Cd6Zn2SSe7 in P3m1 was studied in r2SCAN meta-GGA, where its a equals 4.222 Å and its c-axis lattice parameter equals 27.83 Å.
Fe<sub>3</sub>InPb<sub>2</sub> in #65 was studied in HSE06 hybrid DFT, where its electronic density of states near the Fermi level (within about 0.4 eV) equals 0.369 states/eV per atom, its spin polarization ratio near the Fermi energy equals -18.83 % and its largest single-site spin moment (m<sub>max</sub>) equals 3.096 Bohr magnetons.
Within WC, the (100) surface of SbAlTe3 in P-1 (8.1 Å film) is found to have an E<sub>vac</sub> − E<sub>VBM</sub> of 5.27 eV.
Within PET-OMAD-S (machine-learned potential), the SrScCuTe<sub>3</sub> (010) surface in #11 (thickness t = 6.3 Å) is found to have a surface energy σ of 0.64 J m-2.
A neutral Zn-on-Hf antisite (13-fold site) in Hf3Pt2PdZnIn2 in Cm (27-atom cell, from the pure elements) was studied in HSE06 hybrid DFT (remark: doubtful: it includes the strain energy of another functional's geometry), where its E<sub>form</sub> equals 1.70 eV.
Within DFT-LDA, the LaAg<sub>2</sub>Zn<sub>2</sub> (100) surface in #139 (thickness t = 4.3 Å) is found to have an electronic density of states near the Fermi level (within about 0.2 eV) of 0.919 states/eV per atom.
Within LDA+SOC, Hf₂Cu₂GeSiBiSb in No. 24 (remark: doubtful: it includes the strain energy of another functional's geometry) is found to have a formation energy of -0.22 eV per atom.
Li<sub>2</sub>PbGeCl<sub>6</sub> in #146 was studied in HSE06 hybrid DFT, where its formation energy equals -1.36 eV per atom.
TiTaSi in I4/mmm was studied in PBEsol+DMFT, where its largest screened d-shell local moment in the paramagnetic phase equals 0.103 Bohr magnetons, its instantaneous d-shell moment (maximum over sites) equals 1.623 Bohr magnetons and its mass enhancement m*/m equals 1.097.
the BiPO<sub>4</sub> (100) surface in #63 (thickness t = 3.5 Å) was studied in r2SCAN meta-GGA, where its surface energy σ equals 0.45 J m-2.
Within PBEsol+DMFT, MnTeMoO<sub>6</sub> in #18 (remark: not the ground state) is found to have a largest screened d-shell local moment in the paramagnetic phase of 4.840 Bohr magnetons and an instantaneous d-shell moment (maximum over sites) of 4.856 Bohr magnetons.
BaRuSbO<sub>6</sub> in #149 was studied in DFT (PBEsol) (remark: doubtful: the moment doesn't fit the electron count, so bands are partly filled on this k-mesh), where its electronic density of states near the Fermi level (within about 0.4 eV) equals 0.287 states/eV per atom, its spin polarization ratio near the Fermi energy equals 64.48 % and its largest single-site spin moment (m<sub>max</sub>) equals 1.858 Bohr magnetons.
the CsAuTeSe<sub>2</sub> (001) surface in #15 (thickness t = 3.6 Å) was studied in HSE06 hybrid DFT, where its E<sub>vac</sub> − E<sub>VBM</sub> equals 5.29 eV.
Within HSE06+D3(BJ), Ta<sub>2</sub>WMoS<sub>8</sub> in #187 is found to have an electronic density of states near the Fermi level (within about 0.4 eV) of 0.256 states/eV per atom.
the AlAsO<sub>4</sub> (100) surface in #65 (thickness t = 12.0 Å) was studied in vdW-DF-cx, where its computed band gap E<sub>g</sub> equals 0.00 eV.
Ni<sub>6</sub>SnSe<sub>2</sub> in #107 was studied in r2SCAN+rVV10, where its electronic density of states near the Fermi level (within about 0.2 eV) equals 0.618 states/eV per atom.